DFT results

Sc2Rh5CuB2 [P4/mbm, No. 127]
functional: r²SCAN
lowest volume plasmon energy Ep: 20.18 eV
hyperbolic window width: 0.00 eV

film of PbClF (001) on LiCoO2 (10-14)
functional: r2SCAN+rVV10 with HSE06 band edges
remark: this method missed its lab check
conduction band offset of PbClF with respect to LiCoO2: -1.87 eV

RaPbSi2O6 [Cmcm, No. 63], temp. 300 K
functional: r²SCAN
single-grain lattice thermal conductivity κl (a axis, 100 nm grain): 1.4 W m-1 K-1
lattice thermal conductivity κL of an individual 100 nm crystallite along the c axis: 2.3 W m-1 K-1

Sr2NiSi [R3m]
functional: r2SCAN+rVV10
net magnetization: 0.00 Bohr magnetons per atom

HgAu2Te2 [C2/m, No. 12], recoil-free γ-ray resonance absorption by gold-197
functional: r2SCAN+rVV10
Au quadrupole splitting: -4.89 mm/s
Vzz at the Au nucleus: -45.9 ×10²¹ V/m²
EFG asymmetry parameter η at the Au site: 0.18

MoCr2Ir5 [Fmm2, No. 42]
functional: r²SCAN
EFG asymmetry parameter η at the Mo site: 0.22

PtAu14In [Amm2, No. 38]
functional: r²SCAN
Vzz at the Pt nucleus: 8.43 ×10²¹ V/m²
EFG asymmetry parameter η at the Pt site: 0.10

Pd9Pt2Ag [P4/mmm, No. 123]
functional: r2SCAN + spin-orbit coupling
anisotropy field: 14 T

LaFeSi2 [Cmcm, No. 63]
functional: r2SCAN + spin-orbit coupling
MCA constant: 0.15 MJ/m³
E_MCA: 0.070 meV per magnetic atom

AgIrSbO6 [P-31c]
functional: r²SCAN
Vzz at the Ir nucleus: -4.97 ×10²¹ V/m²
EFG asymmetry parameter η at the Ir site: 0.54
magnitude of the Ir quadrupole coupling constant: 98.1 MHz
frequency of the uppermost Ir NQR line: 51.4 MHz

Ca2IrN2 [I4/mmm, No. 139]
functional: r²SCAN
ΘCW: 25 K
spin wave (SW) bandwidth WSW: 116 meV
maximum magnon velocity: 28 km/s

EuCd2I6 [R-3m, No. 166]
functional: r2SCAN+U
Curie point: 7.5 K
magnetic transition temperature from mean-field theory (MFT): 16 K
ΘCW: 16 K
spin wave (SW) bandwidth WSW: 1.8 meV

CuCrSnSe4 [Imma, No. 74]
functional: r2SCAN + spin-orbit coupling
Cr orbital moment for magnetization along the c axis: -0.001 Bohr magnetons
mL(Cr) with spins along the a direction: -0.010 Bohr magnetons

TiRuRhGa [F-43m, No. 216]
functional: HSE06 + spin-orbit coupling
ratio of electrical conductivity to relaxation time at 300 K without doping: 0.93 ×10¹⁸ per Ω m s
ratio of electrical conductivity to relaxation time at 600 K without doping: 5.7 ×10¹⁸ per Ω m s
ratio of electrical conductivity to relaxation time at 900 K without doping: 13 ×10¹⁸ per Ω m s

Cs2Au2ThSe4 [C2/m, No. 12], recoil-free γ-ray resonance absorption by gold-197
functional: r2SCAN+rVV10
Au quadrupole splitting: 3.40 mm/s
Vzz at the Au nucleus: 31.8 ×10²¹ V/m²
EFG asymmetry parameter η at the Au site: 0.23

Sr2AgAuBi2 [P3m1, No. 156], recoil-free γ-ray resonance absorption by gold-197
functional: r2SCAN+rVV10
Au quadrupole splitting: 3.05 mm/s
Vzz at the Au nucleus: 28.8 ×10²¹ V/m²
EFG asymmetry parameter η at the Au site: 0.00